Computed values

tetragonal Na2PtH4 (I4/mmm); r²SCAN; electronic permittivity 3.32; ionic permittivity 3.13; refractive index 1.82; birefringence 0.040; reflectance below the gap 0.085; electronic polarisability 9.36 Å³ per formula unit